First-principles data

Calculations on a free-standing (111) film of 5 cation layers cut from cubic (Fm-3m) ZrO2 (bare, held to its symmetry) with one-shot HSE06 on r2SCAN+rVV10 orbitals and geometries (remark: this method missed its lab check; keeps its phase only while its symmetry is held; the k-mesh can miss a band edge) yield a mean bulk-based ionization potential (IP) of the top and bottom surfaces of 7.88 eV.
With r2SCAN+rVV10, we obtain for an unsupported (110) nanosheet comprising 8 cationic layers of m-Hf$_{0.5}$Zr$_{0.5}$O$_2$ (P21/c) (Hf and Zr in alternate planes, in-plane lattice relaxed, with areas as cut, bare) (remark: the same calculation in HSE06 missed its lab check; the k-mesh can miss a band edge) a mean bulk-based ionization potential (IP) of the top and bottom surfaces of 6.20 eV.
Calculations on an unsupported (010) nanosheet comprising 6 cationic layers of m-HfO$_2$ (P21/c) (with 1 × (O replaced by NH) on each face per 26 Å² cell) with r2SCAN+rVV10 (remark: the same calculation in HSE06 missed its lab check; sensitive to the arrangement of H; the k-mesh can miss a band edge) yield a mean bulk-based ionization potential (IP) of the top and bottom surfaces of 7.10 eV.